{"compound": "AlN (aluminium nitride)", "space_group": "#225", "system": "shear strain of +1.2% between the [110] and [001] directions", "method": "PBEsol", "theoretical band gap [eV]": 4.47, "lab value": "unstrained AlN (2H, P63mc): band gap 6.2 eV (300 K)"}
{"compound": "3C-carborundum", "system": "shear strain of +0.75% between the [110] and [001] directions", "method": "HSE06", "theoretical smallest direct gap [eV]": 5.704, "lab value": "unstrained SiC (3C, F-43m): smallest direct gap 6.0 eV (298 K)"}
{"compound": "hexagonal cadmium(II) selenide", "method": "PBEsol", "theoretical band gap [eV]": 0.53, "lab value": "band gap 1.7 eV (bulk)"}
{"compound": "Cd₂Br₃Cl₃", "space_group": "#5", "system": "at a pressure of 1.5 GPa", "method": "PBEsol", "lowest optical phonon at the zone centre (negative if imaginary) [cm⁻¹]": 35.92, "mean electronic relative permittivity": 4.245, "long-wavelength refractive index (mean over directions)": 2.060}
{"compound": "ZrCu₂Ni₂Ga", "space_group": "#44", "system": "-1% equibiaxial strain in (001)", "method": "HSE12", "density of states within about 0.2 eV of the Fermi level [states/eV per atom]": 0.424, "energy relative to the unstrained cell [meV/atom]": 1.554, "mean in-plane stress, positive in tension [GPa]": -2.054}
{"compound": "Gd₃GaO₆", "space_group": "#8", "method": "PBEsol", "shear modulus (Hill average) [GPa]": 26.12, "Young's modulus (Hill average) [GPa]": 67.24, "highest zone-centre vibration of the computed cell [cm⁻¹]": 685.8, "largest spin moment on one atom [μB]": 6.834, "Poisson's ratio (Hill average)": 0.287, "longitudinal speed of sound in a polycrystal [km/s]": 3.500}
{"compound": "Si3GeC6", "space_group": "Cm", "system": "-1.5% biaxial strain in the (100) plane", "method": "r2SCAN", "energy relative to the unstrained cell [meV/atom]": 7.300, "mean in-plane stress, positive in tension [GPa]": -7.854}
{"compound": "WRuNi₂", "space_group": "#65", "method": "HSE06", "density of states within about 0.4 eV of the Fermi level [states/eV per atom]": 0.489}
{"compound": "CsLi₂TeI", "space_group": "#107", "method": "PET-OMAD-S (machine-learned potential)", "elastic constant C44 [GPa]": 7.14, "Poisson's ratio (Hill average)": 0.248, "longitudinal speed of sound in a polycrystal [km/s]": 2.504, "transverse speed of sound in a polycrystal [km/s]": 1.449, "elastic Debye temperature [K]": 150.4}
{"compound": "Al₄CO₄ (aluminium tetraoxycarbide)", "space_group": "#36", "method": "HISS", "theoretical band gap [eV]": 5.87}
{"compound": "MgPtPdAl", "space_group": "#216", "method": "PBEsol", "resistivity at 300 K [μΩ cm]": 6.9}
{"compound": "MoReS₃Te", "space_group": "#156", "method": "PBEsol+SOC", "density of states within about 0.2 eV of the Fermi level [states/eV per atom]": 0.387}